[PBEsol ΔSCF on HSE06 geometries] SiO₂/4H-SiC(11̄00), Si atom (bonded to 3 C at 1.83 to 1.88 Å and 1 Si at 2.25 Å; bonded to the added Si; 1.3 Å into the 4H-SiC from the interface) at Si on C's site (charge 0; 0.2 Å into the amorphous SiO2 from the interface) in a stack (remark: atoms' shifts narrowly missed their lab check; one small model of the interface; the frozen core made Si's shifts 12% too large in test molecules): Si 2p chemical shift relative to the same atom in the absence of the defect = -0.50 eV, Si 2p core-level shift in the initial-state approximation, with respect to the same atom in the absence of the defect = -0.35 eV, final-state (screening) contribution to the Si 2p binding energy shift relative to the same atom in the defect-free structure = -0.15 eV
[r2SCAN ΔSCF on HSE06 geometries] Si₃N₄/Al₀.₂₅Ga₀.₇₅N (polar faces), Si atom (bonded to 4 N at 1.66 to 1.87 Å; 1.8 Å from the defect's centre; 2.9 Å into the amorphous Si3N4 from the interface at the N face (000-1) of Al0.25Ga0.75N) at an N vacancy (charge +1; 2.3 Å into the amorphous Si3N4 from the interface at the N face (000-1) of Al0.25Ga0.75N) in a stack (remark: atoms' shifts narrowly missed their lab check; one small model of the interface; includes a wider rearrangement of the stack; a bond of the stack has broken; a lower structure may be missing; the frozen core made Si's shifts 12% too large in test molecules): Si 2p chemical shift from the average binding energy in the bulk-like region of the amorphous Si₃N₄ in the absence of the defect = 0.23 eV
[r2SCAN ΔSCF on HSE06 geometries] SiO2 on Si(001) (model 3), Si atom (bonded to 1 H at 1.48 Å and 3 Si at 2.31 to 2.33 Å; bonded to the added H; 2.1 Å into the Si from the interface) at a Si vacancy with added 3 H (charge +1; 3.3 Å into the Si from the interface) in a stack (remark: atoms' shifts narrowly missed their lab check; one small model of the interface; a final state kept from drawing electrons into an empty level; the frozen core made Si's shifts 12% too large in test molecules): Si 2p chemical shift relative to the same atom in the absence of the defect = 0.23 eV
[r2SCAN ΔSCF on HSE06 geometries] Si3N4 on Si(111), Si atom (bonded to 4 N at 1.69 to 1.90 Å; 3.3 Å from the defect's centre; 1.4 Å into the amorphous Si3N4 from the interface) at an N vacancy (charge +1; 1.2 Å into the amorphous Si3N4 from the interface) in a stack (remark: atoms' shifts narrowly missed their lab check; one small model of the interface; atoms move off their sites; the frozen core made Si's shifts 12% too large in test molecules; includes this model's interface dipole): ΔEB(Si 2p) referenced to the mean EB inside the Si without the defect = 3.47 eV
[r2SCAN ΔSCF on HSE06 geometries] monoclinic-phase (001) HfO₂ on top of a-SiO₂, Si atom (bonded to 4 O at 1.59 to 1.74 Å; 0.0 Å from the defect's centre; 0.6 Å into the amorphous SiO2 from the interface) at a regular Si atom (as a self-trapping site) (charge +2; 0.6 Å into the amorphous SiO2 from the interface) in a stack (remark: atoms' shifts narrowly missed their lab check; one small model of the interface; the frozen core made Si's shifts 12% too large in test molecules): Si 2p chemical shift from the average binding energy in the bulk-like region of the amorphous SiO₂ in the absence of the defect = 0.78 eV
[PBEsol ΔSCF on HSE06 geometries] SiO₂ film on Si₃N₄, Si atom (bonded to 3 O at 1.65 to 1.68 Å and 1 Si at 2.38 Å; 1.3 Å from the defect's centre; 1.5 Å into the amorphous SiO2 from the interface) at an O vacancy (charge -1; spin moment 1 μB; 0.4 Å into the amorphous SiO2 from the interface) in a stack (remark: atoms' shifts narrowly missed their lab check; one small model of the interface; the mean of any spin-split line; the carrier is trapped on other atoms nearby; the frozen core made Si's shifts 12% too large in test molecules): Si 2p chemical shift relative to the same atom in the absence of the defect = -1.46 eV
[r2SCAN ΔSCF on HSE06 geometries] Si4O5N2 on Si(001), Si atom (bonded to 1 H at 1.53 Å, 1 O at 1.64 Å and 2 Si at 2.35 to 2.38 Å; 2.2 Å from the defect's centre; 1.0 Å into the Si from the interface) at a regular Si-Si bond with added F (charge 0; spin moment 1 μB; 0.9 Å into the Si from the interface) in a stack (remark: atoms' shifts narrowly missed their lab check; one small model of the interface; the mean of any spin-split line; a bond of the stack has broken; the frozen core made Si's shifts 12% too large in test molecules): Si 2p chemical shift relative to the same atom in the absence of the defect = -0.18 eV
[r2SCAN ΔSCF on HSE06 geometries] SiO₂/Si₀.₇₅Ge₀.₂₅(110) stack with the Si₀.₇₅Ge₀.₂₅ coherently strained to silicon, Si atom (bonded to 4 O at 1.58 to 1.76 Å; 2.4 Å from the defect's centre; 6.0 Å into the amorphous SiO2 from the other interface) at interstitial H (charge +1; 4.9 Å into the amorphous SiO2 from the interface) in a stack (remark: atoms' shifts narrowly missed their lab check; one small model of the interface; a final state kept from drawing electrons into an empty level; the frozen core made Si's shifts 12% too large in test molecules; includes this model's interface dipole): Si 2p XPS peak shift towards higher binding energy from the mean peak position inside defect-free Si₀.₇₅Ge₀.₂₅ = 5.83 eV
[r2SCAN ΔSCF on HSE06 geometries] Hf0.5Zr0.5O2/SiO2 on Si(001), Si atom (bonded to 1 O at 1.68 Å and 3 Si at 2.39 to 2.49 Å; 1.3 Å from the defect's centre; 0.3 Å into the Si from the Si/SiO2 interface at the channel's upper face) at an O vacancy (charge 0; 0.1 Å into the amorphous SiO2 from the Si/SiO2 interface at the channel's upper face) in a stack (remark: atoms' shifts narrowly missed their lab check; one small model of the interface; the frozen core made Si's shifts 12% too large in test molecules): ΔEB(Si 2p) referenced to the mean EB inside the Si without the defect = 1.36 eV